Simulation summary

Within HSE06, Ag3Zn2Al in Cmmm is found to have a bulk modulus B_0 of 97 GPa.

Within LDA, In₃BSbAs₃ in Amm2 is found to have a bulk modulus B_0 of 65 GPa.

Within PBEsol, MgLa2Al7 in P-4m2 is found to have a bulk modulus B_0 of 69 GPa.

Within HSE06, La₂Rh₂Ag intermetallic in P2/m is found to have a bulk modulus B_0 of 76 GPa.

Within PET-OMAD-S (machine-learned potential), copper titanium telluride (Cu₄TiTe₄) in I4̄2m is found to have a bulk modulus B_0 of 59 GPa.

Ta₃W₂V intermetallic in P4/mmm was studied in PET-OMat-S (machine-learned potential), where its bulk modulus B_0 equals 213 GPa.

RuRhGa₂ intermetallic in P4/mmm was studied in PET-OMat-S (machine-learned potential), where its bulk modulus B_0 equals 189 GPa.

Pb6Se4S in C2 was studied in PBEsol, where its bulk modulus B_0 equals 38 GPa.